Task: estimate the r2SCAN+U result for rhombohedral SrMn(SO4)2 in R-3, no. 148.
Answer: modulus of the manganese nuclear quadrupole coupling e²Qq/h 9.50 MHz, highest-frequency Mn NQR line 2.85 MHz, main component V_zz of the EFG tensor at S -0.33 ×10²¹ V/m², electric field gradient asymmetry η at the sulfur nucleus 0.00, modulus of the sulfur nuclear quadrupole coupling e²Qq/h 0.551 MHz and highest-frequency S NQR line 0.275 MHz

Q: What does DFT-r2SCAN give for InP4N7 in Pmn21?
A: The bulk modulus is 118 GPa.